| Crystal | Symmetry | System | Theory | Remark | Result |
|---|---|---|---|---|---|
| SnGe$_{2}$ | Cm | - | DFT (LDA) | - | density of states N(E) averaged over approximately E$_{F}$ ± 0.4 eV 0.097 states/eV per atom |
| WRh$_{6}$Sn | P4/mmm | neutral $\mathrm{V_{W}}$ defect, 32-atom supercell | HSE12 | - | density of states N(E) averaged over approximately E$_{F}$ ± 0.4 eV 0.467 states/eV per atom |
| YAuAgAl | F-43m | neutral $\mathrm{Au_{Al}}$ defect, 32-atom supercell | TPSS | - | density of states N(E) averaged over approximately E$_{F}$ ± 0.4 eV 0.415 states/eV per atom |
| MgSc$_{3}$Pt$_{2}$ | Pmc2$_{1}$ | - | hybrid DFT (HSE06) | - | density of states N(E) averaged over approximately E$_{F}$ ± 0.4 eV 0.648 states/eV per atom |
| ScFeAl | Amm2 | - | r²SCAN+rVV10 | - | density of states N(E) averaged over approximately E$_{F}$ ± 0.4 eV 0.644 states/eV per atom; spin polarization near the Fermi level -30.66 %; maximum local spin moment 2.542 Bohr magnetons |
| Ca$_{3}$Cu$_{7}$Ga$_{2}$ | C2/m | neutral $\mathrm{Cu_{Ga}}$ defect, 36-atom supercell | HSEsol | - | density of states N(E) averaged over approximately E$_{F}$ ± 0.4 eV 0.377 states/eV per atom |
| Hf2ZrIr9 | P4/mmm | - | DFT (LDA) | - | density of states N(E) averaged over approximately E$_{F}$ ± 0.4 eV 0.750 states/eV per atom |
| Sr$_{2}$Cu$_{4}$ZnSi$_{3}$ | P-4m2 | neutral $\mathrm{Sr_{i}}$ defect, 30-atom supercell | hybrid DFT (HSE06) | - | density of states N(E) averaged over approximately E$_{F}$ ± 0.4 eV 0.304 states/eV per atom |
| CaPdRuGe$_{2}$ | I-4m2 | - | hybrid DFT (HSE06) | - | density of states N(E) averaged over approximately E$_{F}$ ± 0.4 eV 0.269 states/eV per atom |
| MgSc$_{2}$Pd$_{3}$ | P4/mmm | neutral $\mathrm{V_{Pd}}$ defect (next to 6 Pd and 8 Sc), 24-atom supercell | DFT (r2SCAN) | - | density of states N(E) averaged over approximately E$_{F}$ ± 0.4 eV 0.555 states/eV per atom |
| ScNi$_{4}$Cu | F-43m | - | r²SCAN+rVV10 | - | density of states N(E) averaged over approximately E$_{F}$ ± 0.4 eV 0.914 states/eV per atom |
| C38-type manganese aluminum germanide | - | $\mathrm{Cu_{Mn}}$ defect, substitution level 1/8 | optB86b-vdW | - | density of states N(E) averaged over approximately E$_{F}$ ± 0.4 eV 0.477 states/eV per atom; spin polarization near the Fermi level -13.26 %; M$_{tot}$ per cell 13.64 Bohr magnetons; maximum local spin moment 2.085 Bohr magnetons |
| W$_{4}$Ir$_{4}$MnCo$_{7}$ | Cm | two solute atoms far from each other | hybrid DFT (HSE06) | - | density of states N(E) averaged over approximately E$_{F}$ ± 0.4 eV 0.337 states/eV per atom; spin polarization near the Fermi level 32.93 %; M$_{tot}$ per cell 24.52 Bohr magnetons; maximum local spin moment 3.686 Bohr magnetons |
| BaPtAl6 | P4/mmm | neutral Pt interstitial, 32-atom cell | DFT (LDA) | - | density of states N(E) averaged over approximately E$_{F}$ ± 0.4 eV 0.304 states/eV per atom |
| Y3Sb2S | P-3m1 | Ge substituting for Sb, 1 in 8 | N12 | - | density of states N(E) averaged over approximately E$_{F}$ ± 0.4 eV 0.291 states/eV per atom |
| Hf$_{3}$TiN$_{4}$ | C2/m | $\mathrm{O_{N}}$ defect (site 1 of 5), substitution level 1/24 | WC | - | density of states N(E) averaged over approximately E$_{F}$ ± 0.4 eV 0.361 states/eV per atom |
| Ti$_{3}$Mo$_{2}$Pt | P4/mmm | - | r²SCAN+D3(BJ)-ATM | - | density of states N(E) averaged over approximately E$_{F}$ ± 0.4 eV 0.935 states/eV per atom |
| Ir$_{3}$RhAl$_{6}$ | P3m1 | neutral $\mathrm{V_{Al}}$ defect (site 5 of 6), 30-atom supercell | DFT-PBEsol | - | density of states N(E) averaged over approximately E$_{F}$ ± 0.4 eV 0.487 states/eV per atom |
| Rh$_{2}$AsBi | P2$_{1}$/c | - | DFT (r2SCAN) | - | density of states N(E) averaged over approximately E$_{F}$ ± 0.4 eV 0.520 states/eV per atom |
| LaAgCuGe$_{2}$ | I-4m2 | neutral $\mathrm{V_{La}}$ defect, 25-atom supercell | DFT (LDA) | - | density of states N(E) averaged over approximately E$_{F}$ ± 0.4 eV 0.329 states/eV per atom |
| Y6Rh5Pd | Cmmm | - | r²SCAN+D3(BJ) | - | density of states N(E) averaged over approximately E$_{F}$ ± 0.4 eV 0.467 states/eV per atom |
| Zr3Ti3Ge2P | P-62m | neutral B interstitial, 27-atom cell | optB88-vdW | - | density of states N(E) averaged over approximately E$_{F}$ ± 0.4 eV 0.554 states/eV per atom |
| ZnSn2 | Fm-3m | - | hybrid DFT (HSE06) | doubtful | density of states N(E) averaged over approximately E$_{F}$ ± 0.4 eV 0.266 states/eV per atom |
| body-centered cubic molybdenum | - | $\mathrm{Ag_{Mo}}$ defect, substitution level 1/32 | DFT-PBEsol | - | density of states N(E) averaged over approximately E$_{F}$ ± 0.4 eV 0.673 states/eV per atom |